DFT results

compound & symmetry & theory & calculated bandgap [eV] \\
\hline
PtPdSe$_{4}$ & C2/m, no. 12 & HSE06+D3(BJ) & 0.0 \\